Calculated properties

According to r²SCAN+rVV10, MgBe2P2 [P-3m1] has a density ρ of 2.44 g/cm^3, a decomposition energy (negative if stable) of -89 meV atom⁻¹ and a cohesive energy E$_{c}$ of 3.92 eV/atom.

At the r²SCAN level, AlB2-type molybdenum diboride shows a density ρ of 7.45 g/cm^3, a cohesive energy E$_{c}$ of 6.28 eV/atom and a DOS at E$_{F}$ of 0.49 per eV per atom. Measurements on it find a density of 7780 kg/m³ (AlB2 type) and a cohesive energy of 6.55 eV per atom (hexagonal, atomization energy from thermochemical data at 298 K).

According to r²SCAN+U, cobalt tantalate (CoTa$_{2}$O$_{6}$) [Fddd] has a density ρ of 7.56 g/cm^3 and a decomposition energy (negative if stable) of 35 meV atom⁻¹.

According to r²SCAN+U, FeIrF6 [R-3] has a density ρ of 6.10 g/cm^3 and a decomposition energy (negative if stable) of 12 meV atom⁻¹.

According to r²SCAN+rVV10, PtSbTe [P2$_{1}$3] has a density ρ of 10.40 g/cm^3, a decomposition energy (negative if stable) of 48 meV atom⁻¹, a cohesive energy E$_{c}$ of 4.24 eV/atom and a DOS at E$_{F}$ of 0.43 per eV per atom.

At the r²SCAN level, fluorite-type osmium dioxide shows a density ρ of 13.10 g/cm^3, a decomposition energy (negative if stable) of 154 meV atom⁻¹ and a cohesive energy E$_{c}$ of 5.49 eV/atom. Experiment gives OsO2 (P42/mnm) a density of 11.37 g/cm³ (single crystal) and a cohesive energy of 5.47 eV per atom (heats of formation).

According to r²SCAN, Pd$_{12}$Te$_{5}$ [I4/m] has a density ρ of 10.38 g/cm^3, a decomposition energy (negative if stable) of 22 meV atom⁻¹, a cohesive energy E$_{c}$ of 3.84 eV/atom and a DOS at E$_{F}$ of 0.49 per eV per atom.

At the r²SCAN level, BaIrIn$_{4}$ [Pmma] shows a density ρ of 8.52 g/cm^3, a decomposition energy (negative if stable) of 1 meV atom⁻¹, a cohesive energy E$_{c}$ of 3.61 eV/atom and a DOS at E$_{F}$ of 0.29 per eV per atom.

According to r²SCAN+rVV10, Ba2Sn [Pnma] has a density ρ of 5.04 g/cm^3, a decomposition energy (negative if stable) of -65 meV atom⁻¹ and a cohesive energy E$_{c}$ of 3.43 eV/atom.

At the r²SCAN+U level, FeO(OH) [P21/c] shows a density ρ of 4.53 g/cm^3 and a decomposition energy (negative if stable) of 32 meV atom⁻¹. As measured, FeO(OH) (α, goethite, Pnma) has a density of 4.269 g/cm³ (at STP).

At the r²SCAN level, AuCu3-type ScIn$_{3}$ shows a density ρ of 7.14 g/cm^3, a decomposition energy (negative if stable) of -18 meV atom⁻¹, a cohesive energy E$_{c}$ of 3.20 eV/atom and a DOS at E$_{F}$ of 0.52 per eV per atom.

According to r²SCAN, Na$_{2}$LiNbO$_{4}$ [P2$_{1}$] has a density ρ of 3.07 g/cm^3 and a cohesive energy E$_{c}$ of 5.14 eV/atom.

According to r²SCAN+rVV10, NaBO2 [P21] has a density ρ of 2.71 g/cm^3 and a cohesive energy E$_{c}$ of 5.71 eV/atom. In the lab, NaBO2 (hexagonal, R-3c) shows a density of 2.46 g/cm³ (293 K).

According to r²SCAN, Ca$_{2}$W$_{2}$Si$_{2}$C [I4/mmm] has a density ρ of 6.57 g/cm^3, a decomposition energy (negative if stable) of 119 meV atom⁻¹, a cohesive energy E$_{c}$ of 5.57 eV/atom and a DOS at E$_{F}$ of 0.34 per eV per atom.

According to r²SCAN, ZnIrF$_{7}$ [Imma] has a density ρ of 4.77 g/cm^3, a decomposition energy (negative if stable) of -2 meV atom⁻¹ and a cohesive energy E$_{c}$ of 3.60 eV/atom.

At the PBE+U level, VTcF$_{6}$ [R-3] shows a density ρ of 3.63 g/cm^3.

At the r²SCAN level, NaCu$_{4}$As$_{2}$ [R-3m] shows a density ρ of 6.26 g/cm^3, a cohesive energy E$_{c}$ of 3.39 eV/atom and a DOS at E$_{F}$ of 0.28 per eV per atom.

According to r²SCAN, MnPdGa [P6$_{3}$/mmc] has a density ρ of 8.48 g/cm^3, a decomposition energy (negative if stable) of 17 meV atom⁻¹, a cohesive energy E$_{c}$ of 3.88 eV/atom and a DOS at E$_{F}$ of 0.33 per eV per atom.

At the r²SCAN level, HgAlF5 [Immm] shows a density ρ of 5.57 g/cm^3, a decomposition energy (negative if stable) of 46 meV atom⁻¹ and a cohesive energy E$_{c}$ of 4.06 eV/atom.

According to r²SCAN+rVV10, GaCr2VO6 [R3] has a density ρ of 5.49 g/cm^3, a decomposition energy (negative if stable) of 22 meV atom⁻¹ and a cohesive energy E$_{c}$ of 5.69 eV/atom.

At the r²SCAN level, thallium antimony sulfide (TlSbS$_{2}$) [P-1] shows a density ρ of 5.95 g/cm^3, a decomposition energy (negative if stable) of 15 meV atom⁻¹ and a cohesive energy E$_{c}$ of 3.04 eV/atom. As measured, TlSbS2 (weissbergite, P-1) has a density of 5.79 g/cm³.

At the r²SCAN+U level, CsMnO2 [I41/amd] shows a density ρ of 4.56 g/cm^3 and a DOS at E$_{F}$ of 0.29 per eV per atom.

According to r²SCAN, hexagonal BaTiS3 [P63/mmc] has a density ρ of 4.02 g/cm^3, a decomposition energy (negative if stable) of 14 meV atom⁻¹ and a cohesive energy E$_{c}$ of 5.04 eV/atom.

At the PBE level, RbGd$_{2}$F$_{7}$ [R-3m] shows a density ρ of 5.11 g/cm^3, a decomposition energy (negative if stable) of 34 meV atom⁻¹ and a cohesive energy E$_{c}$ of 5.42 eV/atom.